Computed values

Mg3HfIn4 (No. 139); r²SCAN; average atomic basin volume of magnesium from Bader analysis 7.4 Å^3; average atomic basin volume of hafnium from Bader analysis 21.7 Å^3; average atomic basin volume of indium from Bader analysis 32.9 Å^3
Bi2AlSe4Br (No. 12); r²SCAN+rVV10; average atomic basin volume of bismuth from Bader analysis 23.8 Å^3; average atomic basin volume of aluminum from Bader analysis 5.9 Å^3; average atomic basin volume of selenium from Bader analysis 30.4 Å^3; average atomic basin volume of bromine from Bader analysis 33.3 Å^3
rorisite (calcium fluorochloride); r²SCAN; average atomic basin volume of calcium from Bader analysis 12.1 Å^3; average atomic basin volume of chlorine from Bader analysis 26.9 Å^3; average atomic basin volume of fluorine from Bader analysis 12.4 Å^3
Pt2Te2Se (No. 166); r²SCAN+rVV10; average atomic basin volume of platinum from Bader analysis 19.7 Å^3; average atomic basin volume of tellurium from Bader analysis 25.8 Å^3; average atomic basin volume of selenium from Bader analysis 23.0 Å^3
Y3Zr3NbN8 (No. 166); r²SCAN; average atomic basin volume of yttrium from Bader analysis 13.0 Å^3; average atomic basin volume of zirconium from Bader analysis 11.4 Å^3; average atomic basin volume of niobium from Bader analysis 9.9 Å^3; average atomic basin volume of nitrogen from Bader analysis 15.0 Å^3
C10H14ClMnN5O5 (No. 2); r²SCAN+rVV10; average atomic basin volume of manganese from Bader analysis 10.1 Å^3; average atomic basin volume of carbon from Bader analysis 10.0 Å^3; average atomic basin volume of oxygen from Bader analysis 17.0 Å^3; average atomic basin volume of nitrogen from Bader analysis 12.1 Å^3; average atomic basin volume of hydrogen from Bader analysis 3.8 Å^3; average atomic basin volume of chlorine from Bader analysis 32.1 Å^3
Ba2Ca12Ga7 (No. 174); r²SCAN; average atomic basin volume of barium from Bader analysis 34.8 Å^3; average atomic basin volume of calcium from Bader analysis 18.0 Å^3; average atomic basin volume of gallium from Bader analysis 55.5 Å^3
NaLi2BO3 (No. 14); r²SCAN; average atomic basin volume of sodium from Bader analysis 8.4 Å^3; average atomic basin volume of lithium from Bader analysis 2.9 Å^3; average atomic basin volume of boron from Bader analysis 1.7 Å^3; average atomic basin volume of oxygen from Bader analysis 17.2 Å^3
Na6I5Cl (C2/m); r²SCAN+rVV10; average atomic basin volume of sodium from Bader analysis 10.1 Å^3; average atomic basin volume of iodine from Bader analysis 54.0 Å^3; average atomic basin volume of chlorine from Bader analysis 40.0 Å^3
Sc3Cu2Ga (No. 164); r²SCAN; average atomic basin volume of scandium from Bader analysis 11.7 Å^3; average atomic basin volume of copper from Bader analysis 22.3 Å^3; average atomic basin volume of gallium from Bader analysis 25.7 Å^3
Ba2PdAu3Ge4 (No. 115); r²SCAN; average atomic basin volume of barium from Bader analysis 25.0 Å^3; average atomic basin volume of palladium from Bader analysis 21.4 Å^3; average atomic basin volume of gold from Bader analysis 25.2 Å^3; average atomic basin volume of germanium from Bader analysis 19.2 Å^3
Sr2CuZn2 (No. 12); r²SCAN; average atomic basin volume of strontium from Bader analysis 22.3 Å^3; average atomic basin volume of copper from Bader analysis 26.1 Å^3; average atomic basin volume of zinc from Bader analysis 31.1 Å^3